DFT results

Within PBEsol, Pb2ZnSn3S6 (space group C2/m, no. 12) is found to have a mean distance from the Zn site to its 6 nearest neighbours of 2.658 Å.
URuGa5 (space group P4/mmm, no. 123) was studied in HSEsol (remark: not the ground state), where its net magnetic moment equals 0.31 μB/atom.
Ag2PdAu9 (space group C2/m, no. 12) was studied in EAM (force field), where its volume equals 16.7 Å³/atom.
NaAl2S3I (space group Cm, no. 8) (at the lattice parameters of AgAl2S3I) was studied in LDA, where its calculated smallest direct gap equals 2.053 eV.
Within PBEsol, Ir2Cu5 (space group R-3m, no. 166) (at the lattice parameters of Co2Cu5) is found to have a mean distance to the nearest neighbour of 2.449 Å and a mean distance from the Ir site to its 12 nearest neighbours of 2.560 Å.
ordered Hg0.2Mg0.8Se0.4Te0.6 (space group R3m, no. 160) was studied in GW (G0W0@r2SCAN), where its calculated band gap equals 1.83 eV.
Rh2Pd3 (space group R-3m, no. 166) was studied in PET-OMat-S (machine-learned potential), where its formation energy equals 0.02 eV/atom.
Within MACE-MPA-0 (machine-learned potential), ordered Cd0.5Mg0.5Se0.25Te0.75 (space group P3m1, no. 156) is found to have a lowest optical phonon at the zone centre (negative if imaginary) of 24.03 cm⁻¹.
Within PBEsol, SrY4Ag5 (space group P4/mmm, no. 123) is found to have a volume of 23.9 Å³/atom.
ordered ReO3-type FeZrF6 was studied in v2-sregTM, where its net magnetic moment equals 0.50 μB/atom.
Within PET-OMat-S (machine-learned potential), Sr2AgSn (space group P21/m, no. 11) is found to have a shear modulus (Hill average) of 14.24 GPa, a Young's modulus (Hill average) of 36.28 GPa, a Poisson's ratio (Hill average) of 0.274, a longitudinal speed of sound in a polycrystal of 3.061 km/s, a transverse speed of sound in a polycrystal of 1.707 km/s and an elastic Debye temperature of 174.4 K.
Within PBEsol, Nb2MoRu4Ag (space group P4/mmm) (-1% biaxial strain in the (001) plane) is found to have a volume of 15.0 Å³/atom.